[r²SCAN on r²SCAN+rVV10 geometries] slab model of the monoclinic HfO₂ (010) surface (P21/c, free-standing, 6 cation layers), ε∥ = +1.5% (biaxial), no surface passivation (remark: not checked against measurements): surface energy γ (mean of both faces, relative to the equally strained crystal) = 1.64 J m-2, total energy minus that of the strain-free bulk P21/c structure = 468.5 meV per cation, relative energy of the identically strained bulk counterpart (unstrained monoclinic P21/c bulk taken as zero) = 5.2 meV per cation, absolute value of the vacuum-level discontinuity across the film = 0.00 eV
[r²SCAN on r²SCAN+rVV10 geometries] slab model of the monoclinic ZrO₂ (100) surface (P21/c, free-standing, 8 cation layers), zero adsorbate coverage (remark: not checked against measurements): surface energy γ (mean of both faces) = 1.73 J m-2, relative energy with the bulk monoclinic (P21/c) phase set to zero = 373.9 meV per cation, absolute value of the vacuum-level discontinuity across the film = 0.00 eV
[r²SCAN+rVV10//rev-vdW-DF2] Al₃Ta (tantalum trialuminide) (space group I4/mmm, No. 139), (211) surface plane, outer planes as cut: Al/Ta/Al/Al at depths of 0.0/0.4/0.8/1.3 Å, axes: 3.8 × 3.8 × 8.6 Å (remark: not checked against measurements): surface energy γ (at mid-range chemical potentials) = 2.54 J m-2
[r²SCAN on r²SCAN+rVV10 geometries] substrate-free Hf₀.₅Zr₀.₅O₂ film with a thickness of 8 cation layers, cut parallel to the (110) plane of the polar Pca21 crystal, polar axis along c, alternating Hf and Zr planes, 3 HCl adsorbed per 37 Å² surface cell on each side (remark: not checked against measurements): surface energy γ (mean of both faces, relative to the crystal and free HCl at 0 K) = -0.31 J m-2, E − E_ref (ref.: bulk monoclinic P21/c with isolated HCl at 0 K) = -33.6 meV per cation, total energy of the corresponding bulk phase relative to the bulk m-phase (P21/c) = 55.3 meV per cation, [E(slab + n HCl) − E(bare slab) − n E(HCl)]/n = -1.556 eV
[LDA on r²SCAN+rVV10 geometries] a free-standing (110) film of 4 cation layers cut from rutile (P42/mnm) TiO2, 2×1 cell, with 4 HF taken up on each face per 38 Å² cell (remark: not checked against measurements): surface energy γ (mean of both faces, relative to the crystal and free HF at 0 K) = -1.27 J m-2, [E(slab + n HF) − E(bare slab) − n E(HF)]/n = -1.218 eV
[one-shot HSE06 on r²SCAN+rVV10 orbitals and geometries] free-standing fluorite-type CeO₂ (Fm-3m) nanosheet with (110) faces and 7 cation layers, zero adsorbate coverage (remark: not checked against measurements): surface energy γ (mean of both faces) = 1.17 J m-2, energy relative to the bulk cubic (fluorite, Fm-3m) phase = 433.6 meV per cation
[optB88-vdW//rev-vdW-DF2] CuAl (space group C2/m, No. 12), (310) surface plane, outer planes as cut: Cu/Cu/Al/Al at depths of 0.0/0.3/0.6/0.7 Å, axes: 12.1 × 4.1 × 6.9 Å (remark: not checked against measurements): surface energy γ (at mid-range chemical potentials) = 1.49 J m-2
[r²SCAN+rVV10 on rescaled PBEsol geometries] RuAl (space group Pm-3m), (201) surface, unreconstructed, vicinal to Al-ended (100), second lowest-energy edge termination in PBEsol at midway chemical potentials, whose least coordinated atom is Al with 8 neighbours, with 0.5 fewer Al atoms per period than the crystal and its terraces would have (remark: not checked against measurements): surface energy γ (chemical potentials midway between the pure elements' limits) = 2.36 J m-2
[r²SCAN on r²SCAN+rVV10 geometries] (100)-cut slab of B1-MgO (Fm-3m) with 4 cationic layers and vacuum on both sides, zero adsorbate coverage (remark: not checked against measurements): surface energy γ (mean of both faces) = 1.10 J m-2, energy relative to the bulk rock salt (Fm-3m) phase = 299.8 meV per cation, absolute value of the vacuum-level discontinuity across the film = 0.00 eV
[LDA on r²SCAN+rVV10 geometries] freestanding corundum-type Al₂O₃ (α phase, R-3c) nanosheet with (11-20) faces and a thickness of 8 cation layers, indices defined for lattice constants 4.8, 4.8, 13.0 Å, nothing adsorbed (remark: not checked against measurements): surface energy γ (mean of both faces) = 2.40 J m-2, energy relative to the bulk α (corundum, R-3c) phase = 333.2 meV per cation, absolute value of the vacuum-level discontinuity across the film = 0.00 eV